Calculated properties

According to HSE06 ΔSCF on r²SCAN+rVV10 geometries, a C atom (in C4H10Ga; bonded to 3 H and C; one of 2 alike) of reacted GaEt3 (split into C4H10Ga (on O) and C2H5 (on Zn)) on hydroxylated w-ZnO(0001) with a bridging OH coverage of 5.6 nm⁻² (surface concentration Γ = 0.92 nm⁻²) (remark: its lab check passed, but had no case like this; the slab has an unscreened polarization field; the slab's own field lowers the top's lines by roughly 0.2 eV against the substrate's; other products may be lower) has a core-level C 1s binding energy (from the vacuum level of the adsorbate-free surface, calibrated to one measured line) of 287.89 eV.
According to r2SCAN, ZnO (P63mc) with Hf on 6.25% of the Zn sites (2.6×10²¹ cm⁻³) (periodic array of neutral dopants, at the undoped r2SCAN lattice, a competing form, site symmetry 3m) (remark: not checked against measurements) has an energy relative to the preferred form with site symmetry 3m of 0.02 eV, a mean nearest-neighbor distance of Hf of 1.961 Å, a shortest nearest-neighbor distance of Hf of 1.955 Å, a longest nearest-neighbor distance of Hf of 1.963 Å and a displacement of Hf from the lattice site of 0.13 Å.
According to PBEsol, an anatase cell of 32 TiO2 units in which aluminum replaces 2 of the titanium atoms and 1 oxygen atom is missing (lowest-energy configuration found, relaxed to zero stress, space group C2/m, parent anatase axes with a ≤ b) (remark: the same calculation in r2SCAN+rVV10 missed its lab check) has a soft-mode frequency along a of 224 cm-1, a soft-mode frequency along b of 230 cm-1, a soft-mode frequency along c of 326 cm-1, a soft-mode share of the ionic permittivity along a of 0.14, a soft-mode share of the ionic permittivity along b of 0.23 and a soft-mode share of the ionic permittivity along c of 0.12.
According to DD-PBE0 on HSE06 geometries, a substitutional aluminum impurity neighboring a substitutional boron impurity in diamond (C) (charge -1, spin 1/2, about C3v symmetry, nucleus: C with 4 C at 1.52 to 1.55 Å, 2.28 Å from the atom with the most spin, mean of 3 alike) has an isotropic ¹³C hyperfine coupling a of 38.5 MHz, an axial ¹³C hyperfine coupling b (A∥ = a + 2b) of 4.68 MHz and a net spin on the atom (in its Voronoi cell) of 0.040 electrons.